We ran PBEsol + Boltzmann transport with a constant mean free path on Heusler InAg2Li (r2SCAN-relaxed structure) (remark: the same calculation in r2SCAN missed its lab check) and found that its weak-field ordinary Hall coefficient at 295 K is 0.638 ×10⁻¹⁰ m³/C.

We ran r²SCAN+rVV10 on the band of the N-H stretch of hydrogen-bonded NH2 bonded to Mo and Si (one mode per cell) at the reacting site after the step Mo(CO)6 → Mo(CO)5* + CO on β-Si3N4(0001) with 6.0 NH2 and 6.0 NH per nm² (1.5 nm² cell) (remark: not checked against measurements; the product may have lower forms) and found that its surface-normal component of the infrared intensity per cell is 36 km/mol.

When an isolated neutral Mg–In atom pair (lowest electronic state found, relative to the separated-atom limit) is calculated with scalar-relativistic ωB97M-V (remark: not checked against measurements), the interaction potential at an internuclear distance of 0.2 Å is 10555.2 eV, the interaction potential at an internuclear distance of 0.25 Å is 6490.5 eV, the interaction potential at an internuclear distance of 0.3 Å is 4291.1 eV, the interaction potential at an internuclear distance of 0.35 Å is 2995.1 eV, the interaction potential at an internuclear distance of 0.4 Å is 2134.6 eV and the interaction potential at an internuclear distance of 0.45 Å is 1535.9 eV.

We ran DD-RSH-CAM on Si on the Cd site in wurtzite cadmium selenide and found that its closest silicon–selenium distance, charge state +2 is 2.30 Å, its off-center distance of the Si dopant, charge state +2 is 0.01 Å, its closest silicon–selenium distance, charge state 0 is 2.57 Å and its off-center distance of the Si dopant, charge state 0 is 0.11 Å.

We ran r²SCAN+rVV10 on wurtzite AlN with Mg on 16.7% of the cation sites and Ti on 16.7% of the cation sites ((0001) film at -3% biaxial strain, one quasi-random Al32Mg8Ti8N48 cell) and found that its effective coordination of Al atoms is 3.9, its average length of bonds to Al is 1.870 Å, its effective coordination of Mg atoms is 3.9, its average length of bonds to Mg is 2.016 Å, its effective coordination of Ti atoms is 3.9 and its average length of bonds to Ti is 1.899 Å.

We ran a collision-limit estimate on ωB97M(2)//PBE0-D3(BJ) on the gas-phase reaction AsH2(NMe2) → AsH2 + NMe2 (remark: not checked against measurements) and found that its upper limit of log10 k∞ (k∞ in s⁻¹) at 200 °C is -7.1, its upper limit of log10 k∞ (k∞ in s⁻¹) at 300 °C is -2.7 and its upper limit of log10 k∞ (k∞ in s⁻¹) at 400 °C is 0.4.

When the etch step (*Ge)(*GeCl)(*Si)SiCl + HCl(g) → (*GeCl)(*Si)SiCl2 + *GeH (HCl breaking the Si-Ge back bond) on Si0.5Ge0.5(100)-(2×1), with one Cl on each dimer atom (1.22 nm² supercell) is calculated with HSE06-D3(BJ)//r²SCAN+rVV10 (remark: r2SCAN+rVV10 missed its lab check on barriers; one random arrangement of the alloy), the forward activation barrier starting from the adsorbed reactant is 1.69 eV, the saddle-point energy relative to the separated reactants is 1.51 eV, the Ea,rev is 1.23 eV and the overall activation energy, taken as the largest climb from any state to a later one is 1.69 eV.

When indium- and niobium-codoped HfO2, space group Pbcn (No. 60), cation-site fractions 6.25% In and 6.25% Nb (stress-free, Hf28In2Nb2O64 SQS supercell, one configuration) is calculated with r²SCAN+rVV10 (remark: not checked against measurements), the ΔE vs. Pca2_1 is 50.4 meV per formula unit.

We ran PBEsol ΔSCF on r²SCAN+rVV10 geometries on a Sn atom (bonded to 4 N, and to 2 Mo of the surface) of intact adsorbed Sn(NMe2)4 on clean Mo(110) surface (adsorbate coverage of 0.89 per nm²) (remark: not checked against measurements; at best metastable, as a reacted form is lower) and found that its core-level Sn 3d5/2 binding-energy shift (relative to Sn bonded to 4 N in gaseous Sn(NMe2)4, after adding the adsorbate-free surface's work function) is -1.21 eV.

We ran transition-state theory on optB88-vdW//r²SCAN+rVV10 on bis(diethylamino)silane adsorbed on clean W(110) surface (surface cell area 1.13 nm²) (remark: not checked against measurements; crowded by its periodic images) and found that its Arrhenius activation energy Ea,des for desorption of the intact molecule, T = 250 °C is 3.38 eV, its lg(k_des/s⁻¹), molecular desorption, T = 150 °C is -19.5, its lg(k_des/s⁻¹), molecular desorption, T = 250 °C is -11.8, its lg(k_des/s⁻¹), molecular desorption, T = 350 °C is -6.6 and its lg(k_des/s⁻¹), molecular desorption, T = 450 °C is -2.8.

When the gas-phase reaction ZrF4 → ZrF3 + F is calculated with ωB97M-V//PBE0-D3(BJ) (remark: not checked against measurements), the DH_298 (bond dissociation enthalpy) is 651.7 kJ/mol, the ΔG (298 K, 1 bar) is 608 kJ/mol, the ΔG (500 K, 1 bar) is 578 kJ/mol and the ΔG (700 K, 1 bar) is 549 kJ/mol.

We ran LDA on r²SCAN+rVV10 geometries on a slab model of the orthorhombic Pca21 HfO2 (011) surface (free-standing, 8 cation layers) (bulk P along [001], 1 surface oxygen per face per 37 Å² cell replaced, each by 2 chlorine atoms) (remark: not checked against measurements; includes the effect of the field from its faces' net charge; it may have no barrier to the lower form; rough, as the bare film leaves this phase; only metastable) and found that its reaction energy relative to the bare film per O replaced by 2 Cl, consuming HCl and releasing H2O (negative if favorable) is -1.616 eV.

When an O atom (neighbours Ga at 1.84 Å (which has 5 O), Ga at 1.85 Å (4 O), Zn at 1.91 Å (4 O)) in amorphous form of InGaZnO4 (pristine, quenched model 7) is calculated with LAK ΔSCF on r²SCAN geometries (remark: not checked against measurements; a learned potential made the glass), the ΔEB(O 1s) with respect to the pristine-film O average is 0.70 eV.

When Zn-site-doped ZnO (P63mc, [Ga]/([Ga]+[Zn]) = 2.78%, N_Ga = 1.2×10²¹ cm⁻³) (non-SOC calculation, ordered array of neutral impurities, host at its undoped r2SCAN lattice constants) is calculated with HSE06 on r²SCAN geometries (remark: this method missed its lab check), the Fermi energy measured from the top of the valence band is 3.549 eV, the shift of the absorption edge to higher energy is 1.180 eV, the optical m* for n-type carriers is 0.436 m_e and the unscreened plasma energy ħω_p is 1.93 eV.

When an unsupported orthorhombic TiO2(001) film (α-PbO2 type, Pbcn, 2 cation layers) (indexed with a = 4.5 Å, b = 5.5 Å, c = 4.9 Å, no adsorbates) is calculated with r²SCAN+rVV10 (remark: not checked against measurements; the film left that phase as it relaxed, and what it became depends on the search; these methods wrongly put other TiO2 phases below rutile), the energy relative to bulk rutile (P42/mnm) is 1020.6 meV per cation.

We ran DFT-r2SCAN on a Zn atom (bonded to 4 O at 1.91 to 2.01 Å) in amorphous phase of In-Ga-Zn-O with 2:1:1 cation stoichiometry (pristine, quenched model 1) (remark: such values missed their lab check; a learned potential made the glass; the sign means little, as η is near 1) and found that its electric quadrupole interaction constant C_Q(⁶⁷Zn) is -8.4 MHz and its quadrupole asymmetry parameter η is 0.94.